Calculated properties

Crystal & Symmetry & Case & Method & Remark & Result \\
\hline
Ga2PbBr6 & R3 & - & MACE-MPA-0+D3(BJ) (machine-learned potential) & - & single-crystal elastic constant C44 4.97 GPa; Poisson's ratio (Voigt–Reuss–Hill average) 0.236 \\
BaZn2Sb2 & - & (100)-oriented film, thickness ≈ 13 Å, indices referred to the ordered cell, Cd substituted for the outermost Zn & optB88-vdW & - & electron work function 3.93 eV \\
ordered Ga0.5Al2.5N2P & P3m1 & Ge_P center (next to 4 Al), substituted fraction x = 1/8 & r²SCAN & doubtful & substitution energy 2.02 eV \\
VW4Si10 & Fmmm & (0 0 1) surface, 11.3 Å thick film & r²SCAN & - & E_surf 2.47 J m⁻² \\
CaLaCo4P4 & P4/mmm & (1 0 1) surface, 10.6 Å thick film & PBEsol & - & E_surf 1.42 J m⁻² \\
La3In2Ga2 & C2/m & - & HSE06 & - & computed Eg 0.00 eV \\
NaAlPo2 & I4/mcm & (1 0 1) surface, 8.0 Å thick film & PBEsol & - & electron affinity χ 3.57 eV \\
TlTaF6 & R-3m & - & MS1 & doubtful & conduction-band effective mass 2.43 m_0 \\
Li2HgSiSe4 & I-42m & (1 0 0) surface, 5.7 Å thick film & r²SCAN & - & E_surf 0.49 J m⁻² \\
CsGdS2 & P6_3/mmc & - & PBEsol & - & max. atomic spin moment ms 6.928 μB \\
ordered Cd0.8Hg0.2S0.8Se0.2 & Cm & (0 1 0) surface, 6.2 Å thick film & r²SCAN & - & E_surf 0.43 J m⁻² \\
Ir6NiGa5 & Immm & (0 0 1) surface, 19.1 Å thick film & r²SCAN & - & net magnetization 0.16 μB per atom \\
Ca4CuAg3Te4F4 & I-42m & - & SOGGA11-X & doubtful: it includes the strain energy of another functional's geometry & mixing energy relative to CaCuTeF and CaAgTeF in the P4/nmm structure 9.508 meV atom⁻¹ \\
ordered Hf0.5Ti0.5Se2 & C2/m & two-dimensional crystal, 1-layer & optPBE-vdW & - & electron work function 5.51 eV \\
ZrCuAl2 & P4/mmm & Ga_Al center, substituted fraction x = 1/16 & r2SCAN-L & doubtful: it includes the strain energy of another functional's geometry & substitution energy -0.01 eV \\
KC2N2I & C2/m & neutral N vacancy, 24-atom cell & DD-RSH-CAM & doubtful & computed largest gap near EF 4.217 eV \\